Q: What does vdW-DF2 give for the (0 1 0) facet of TaIr₅ (space group Cmmm, no. 65) (11.6 Å film)?
A: The workfunction is 5.39 eV.

Q: What does DFT-PBEsol give for the (1 0 0) facet of Ca₂Au₂Cu (space group Immm, no. 71) (4.2 Å film)?
A: The workfunction is 3.43 eV.